Simulation summary

| crystal | space group | case | functional | work function [eV] |
|---|---|---|---|---|
| tetragonal BaHg2Sn2 | P4/nmm | (001)-oriented surface | r2SCAN | 4.1 |
| Tb2Co2In | Cmmm | (061) surface | r2SCAN | 3.5 |
| Cr3Rh7 | C2/m | (010) surface | r2SCAN | 4.7 |
| orthorhombic TmTaB4 | Pbam | (110)-oriented surface | r2SCAN | 4.1 |
| antiperovskite Ce3AlN | Pm-3m | (221) surface | r2SCAN | 2.9 |
| tetragonal Ta3W2 | I4/mmm | (110)-oriented surface | r²SCAN+rVV10 | 5.0 |
| rhombohedral CrTi3Te6 | R-3 | (11-20)-oriented surface | r2SCAN | 5.0 |
| monoclinic Zr2NbC2 | C2/m | (001)-oriented surface | r2SCAN | 2.8 |
| Hf2Ta2Rh | I4/mmm | (001) surface | r2SCAN | 4.0 |
| CuHg2Te3 | Imm2 | (100) surface | r²SCAN+rVV10 | 5.3 |
| orthorhombic TbDy2Pd | Pnma | (010)-oriented surface | r2SCAN | 2.9 |
| VFe6Ge | R-3m | (01-15) surface | r2SCAN | 4.2 |
| Sc5Te3 | P63/mcm | (11-20) surface | r²SCAN+rVV10 | 3.8 |
| hexagonal Hf5ZnSb3 | P6_3/mcm | (11-20)-oriented surface | r2SCAN | 3.8 |
| Zr6Sn2O | P4/mnc | (101) surface | PBEsol | 4.1 |
| Zr3ZnN | Cmcm | (011) surface | r²SCAN+rVV10 | 3.6 |
| tetragonal FeNi8 | I4/mmm | (211)-oriented surface | r2SCAN | 4.4 |
| orthorhombic MgZr5Ru6 | Immm | (101)-oriented surface | r2SCAN | 3.7 |
| orthorhombic Nb7Mo2 | Immm | (130)-oriented surface | r2SCAN | 3.8 |
| HfNbInC | P-3m1 | (10-10) surface | r2SCAN | 4.0 |
| cubic NiCu3 | Pm-3m | (211)-oriented surface, NSP calculation | r2SCAN | 4.7 |
| monoclinic Er6BeS5 | C2/m | (010)-oriented surface | r2SCAN | 2.6 |
| tetragonal Pd2NbAl | P4/mmm | (103)-oriented surface | r2SCAN | 4.5 |
| orthorhombic Zr3PdC | Cmcm | (011)-oriented surface | r2SCAN | 3.6 |